DFT results

Task: estimate the PBEsol result for Bi substituting for Sn in MgCu2Sn (space group P63/mmc) (1 in 6).
Answer: density of states within about 0.4 eV of the Fermi level 0.284 states/eV per atom